DFT results

With HSE06 on r2SCAN geometries, we obtain for an H atom (neighbours Zn at 1.70 Å (which has 3 O), Zn at 1.99 Å (3 O), In at 2.07 Å (5 O); nearest O at 2.62 and 2.73 Å) at an O vacancy holding one H (charge +1; as H on metal; the missing O was bonded to 1 In and 3 Zn; nearest metals Zn at 1.8 Å, Zn at 2.0 Å, In at 2.2 Å, Zn at 2.6 Å and Ga at 3.3 Å) in InGaZnO4 in the amorphous state (remark: such values missed their lab check, which had only other elements; a learned potential made the glass) a quadrupole coupling C_Q of ²H of -0.038 MHz and a field-gradient asymmetry η of 0.64. Calculations on an H atom (neighbours In at 1.83 Å (which has 4 O), In at 1.97 Å (4 O); nearest O at 2.40 and 2.46 Å) at interstitial H (charge -1; as H on metal; nearest metals In at 1.8 Å, In at 2.0 Å, Ga at 2.4 Å, In at 2.9 Å and In at 3.5 Å) in amorphous InGaO_x (In/Ga = 3/1) with LAK on r2SCAN geometries (remark: such values missed their lab check, which had only other elements; a learned potential made the glass; usually not the lowest form at this charge; includes a lasting rearrangement of the glass; the sign means little, as η is near 1) yield a quadrupole coupling C_Q of ²H of 0.041 MHz and a field-gradient asymmetry η of 0.92.